## aq. Br₂ oxidation of Zn(OH)(H₂O)₂-TeH (Zn-Te bond, ZnTe cluster model), 3 additional explicit water molecules, 1 M etchant, stepwise oxidation
r2SCAN-D4/SMD//B3LYP-D4 results
remark: this method missed its lab check; the change with temperature is unreliable; the metal has fewer neighbors than in many solids, so may react far more easily than its film; the metal may hold too few waters; ωB97M-V's barriers on metals are below measured ones
log₁₀(k_TST/s⁻¹) per bond (80 °C, [etchant] = 1 M): 10.3

## F⁻ attack on a Ti(OH)F₂-OTi(OH)₃ cluster representing TiO₂ with Ti–O bond rupture in aqueous medium, plus 3 explicit H2O, etchant conc. 1 M, route beginning with attachment of the incoming group to the metal
ωB97M-V/C-PCM//B3LYP-D4 results
remark: this method missed its lab check; the change with temperature is unreliable; the metal has fewer neighbors than in many solids, so may react far more easily than its film; the metal may hold too few waters; ωB97M-V's barriers on metals are below measured ones; forms with a further bridge, which can be much lower, were left out
log₁₀(k_TST/s⁻¹) per bond (80 °C, [etchant] = 1 M): 4.8